When CsTlY₂Se₄ (P6̄m2) is calculated with PBEsol, the direction-averaged n(0) is 2.646 and the Δn (ne − no) is -0.089.